Simulation summary

tetragonal CsNaLiTaS4 (I-4, tetragonal), external pressure of 3 GPa / r²SCAN / frequency of the lowest Γ-point optical mode (negative values denote imaginary frequencies) 50.60 cm⁻¹ / mean electronic dielectric constant ε_∞ 4.105 / isotropically averaged refractive index n(λ → ∞) 2.026 / birefringence Δn (n_e − n_o) 0.039
tetragonal Hg4ZnS5 (I-4m2, tetragonal), [100] axis strained by +1%, remaining dimensions unchanged / PET-OMAD-S (machine-learned potential) / frequency of the lowest Γ-point optical mode (negative values denote imaginary frequencies) 17.14 cm⁻¹
rhombohedral Co2AgSn4 (R-3m, rhombohedral) / r²SCAN / frequency of the lowest Γ-point optical mode (negative values denote imaginary frequencies) 74.54 cm⁻¹
Mo4Al3 (I4/mmm) / PET-OMat-S (machine-learned potential) / frequency of the lowest Γ-point optical mode (negative values denote imaginary frequencies) 104.2 cm⁻¹